Calculated properties

## P21/c monoclinic phase of ZrO2 with Ge dopants occupying 6.25% of cation sites, clamped to the polar phase's (001) plane at -1% biaxial strain, in its own lowest orientation, one quasi-random Zr30Ge2O64 cell
PBEsol results
remark: not checked against measurements
shortest axis of the pseudocubic unit cell: 4.982 Å
intermediate axis length of the pseudocubic unit cell: 5.226 Å
longest pseudocubic lattice parameter: 5.317 Å